DFT results

formula & symmetry & case & method & remark & substitutional energy [eV] \\
\hline
rhombohedral SnS$_{2}$ & R$\bar{3}$m & point defect Ge$_{Sn}$ (site 1 of 2), 1/12 substitution & rev-vdW-DF2 & - & 0.60 \\
Sr2CaPt6PdB2 & C2/m & Al substituting for Pt, 1 in 18 & PET-MAD-S 1.6 (machine-learned potential) & - & 0.49 \\
ζ′-Au$_{5}$Sn & - & point defect Li$_{Au}$ (next to 10 Au and 2 Sn), 1/20 substitution & DFT-LDA & doubtful: it includes the strain energy of another functional's geometry & -1.27 \\
Z-phase NbCrN & - & point defect Hf$_{Nb}$, 1/8 substitution & PET-MAD-S 1.6 (machine-learned potential) & - & -1.16 \\
monoclinic Au & C2/m & point defect Cu$_{Au}$ (site 2 of 2), 1/27 substitution & DFT (PBEsol) & - & 0.00 \\
tetragonal Mg$_{2}$PtSn & P4/mmm & point defect Cu$_{Pt}$, 1/8 substitution & MACE-MPA-0 (machine-learned potential) & - & 1.53 \\
Cd3ZnS3Se & Amm2 & Hg substituting for Cd (next to 2 S and 2 Se), 1 in 12 & HSE06 hybrid DFT & - & 1.01 \\
hexagonal Zr$_{5}$FeSb$_{3}$ & P6$_{3}$/mcm & point defect Bi$_{Sb}$, 1/12 substitution & DFT (PBEsol) & - & 0.82 \\
tetragonal Cs$_{2}$TaClBr$_{5}$ & I4mm & point defect Te$_{Cl}$, 1/4 substitution & DFT (PBEsol) & - & 1.58 \\
B2 RuAl & - & point defect Cu$_{Al}$, 1/16 substitution & WC & doubtful: it includes the strain energy of another functional's geometry & 2.20 \\
cubic Li$_{3}$SrTa$_{4}$O$_{12}$ & Im$\bar{3}$ & point defect Au$_{Li}$, 1/6 substitution & PET-OMat-S (machine-learned potential) & - & 5.02 \\
BiInO3 & R3c & Tl substituting for In, 1 in 8 & optB88-vdW & doubtful: it includes the strain energy of another functional's geometry & 2.44 \\
Y3Pd2Ga & P4/mmm & La substituting for Y (8-fold site), 1 in 12 & HSE06 hybrid DFT & doubtful: it includes the strain energy of another functional's geometry & 0.36 \\
cubic CsKSiH$_{6}$ & F$\bar{4}$3m & point defect In$_{Si}$, 1/8 substitution & r2SCAN+D3(BJ)-ATM & - & 3.23 \\
monoclinic ScSi$_{2}$ & C2/c & point defect W$_{Sc}$, 1/16 substitution & PET-MAD-S 1.6 (machine-learned potential) & - & 1.62 \\
triclinic Ti$_{2}$WMoC$_{3}$ & P1 & point defect Cr$_{Ti}$ (site 2 of 2), 1/8 substitution & r2SCAN meta-GGA & - & 2.67 \\
trigonal YSc$_{2}$Al$_{3}$N$_{6}$ & P$\bar{3}$m1 & point defect P$_{N}$ (next to 6 Al), 1/24 substitution & HSE06 hybrid DFT & doubtful: it includes the strain energy of another functional's geometry & 3.62 \\
CrB-type ScSi & Cmcm & Na substituting for Sc, 1 in 14 & HSE06 hybrid DFT & - & 2.60 \\
trigonal Pt$_{3}$Cu$_{2}$ & P$\bar{3}$m1 & point defect Zn$_{Cu}$, 1/14 substitution & DFT (PBEsol) & - & -0.88 \\
akimotoite (MgSiO$_{3}$) & - & point defect Ru$_{Mg}$, 1/14 substitution & MACE-MPA-0 (machine-learned potential) & - & 6.45 \\
triclinic Pb$_{4}$SeTe$_{3}$ & P$\bar{1}$ & point defect Bi$_{Pb}$ (next to 1 Se and 5 Te), 1/16 substitution & SevenNet-l3i5 (machine-learned potential) & - & 0.50 \\
tetragonal MgSe & P4$_{2}$/mnm & point defect As$_{Se}$, 1/16 substitution & HSE06 hybrid DFT & - & 2.92 \\
cubic MgScRhZn & F$\bar{4}$3m & point defect Cu$_{Rh}$, 1/8 substitution & DFT-LDA & doubtful: it includes the strain energy of another functional's geometry & 0.97 \\
trigonal HgO & P3$_{2}$21 & point defect Se$_{Hg}$, 1/12 substitution & HSE06 hybrid DFT & doubtful: it includes the strain energy of another functional's geometry & 0.61 \\